DFT results

We ran r2SCAN + spin-orbit coupling on RbSb2Se4 in P-1 (remark: The undoped crystal's own electrons and holes change the coefficient by 10 μV/K or more up to 10¹⁸ per cm³ at 900 K, and the second set's often at heavier doping and lower temperature too. Those values hang on the gap, and on giving electrons and holes the same relaxation time. r2SCAN usually makes a gap too narrow. HSE06 gives these bands a gap of 1.56 eV) and found that its Seebeck coefficient α without doping (third most conductive axis, T = 600 K) is -19 uV/K and its Seebeck coefficient α without doping (third most conductive axis, T = 900 K) is -17 uV/K.
When Nᵢ in wurtsalt ZnZrN₂ (in equilibrium with the phases into which the crystal would decompose) is calculated with r2SCAN with HSE06 band edges, the formation energy in the +3 charge state with the Fermi level at the valence band maximum is 0.89 eV and the formation energy in the +2 charge state with the Fermi level at the valence band maximum is 1.70 eV.